[r²SCAN+U] Cu2ZnNiO4 (P4122, tetragonal): average volume per atom = 9.7 Å³/atom
[Boltzmann equation in r²SCAN] RbSnBi (P63mc, hexagonal): r2SCAN BTE coherent share of κ_lat at 300 K = 3.44 %, κL anisotropy (max/min) at 300 K from the r²SCAN phonon BTE = 1.43, minimum over directions of the lattice thermal conductivity κl at 300 K from r2SCAN Boltzmann transport = 1.13 W m-1 K-1, mean fractional phonon linewidth at T = 300 K from r²SCAN Boltzmann transport calculations = 2.00 %, directionally averaged lattice contribution to the thermal conductivity at 300 K (DFT, r2SCAN) = 1.45 W m-1 K-1
[PBEsol] FeNiPd2 (P4/mmm, tetragonal): e-ph-limited resistivity at 300 K, minimised over current direction = 2.87 μΩ·cm, mean current spin polarization ⟨P⟩ (e-ph scattering only) = 90 %, magnitude of the mean spin polarization P of the phonon-limited conductivity = 90 %, highest spin polarisation of the phonon-limited conductivity along any direction = 90 %
[r2SCAN] Na2Cr3Hf4Si3O24 (P1): average volume per atom = 15.7 Å³/atom
[r²SCAN, with HSE06's ε∞] marcasite LiO2 (Pnnm): ε(0) = 6.7
[r2SCAN] Cu(BF4)F (P21/c): magnetization M = 0.00 μB per atom
[r2SCAN] (1 1 0)-oriented CaF2-type CoSi2 surface, non-spin-polarized: surface formation energy = 1.96 J/m²
[r2SCAN] Ti3BeB4C (P-6m2, hexagonal): computed band-gap energy = 0.00 eV